When the 193Ir Mössbauer spectrum of ZnIrTi2 (Cmcm) is calculated with r²SCAN, the Ir Mössbauer isomer shift with respect to iridium metal is 1.73 mm/s.

When the 193Ir Mössbauer spectrum of AuIr2Ba6 (P-31m) is calculated with r²SCAN, the Ir Mössbauer isomer shift with respect to iridium metal is 3.14 mm/s.